rs-AlN with 8.33 cation% Li and 8.33 cation% Ta, stress-free, one quasi-random Al40Li4Ta4N48 cell; r2SCAN+rVV10 (remark: not checked against measurements); lattice parameter a 4.089 Å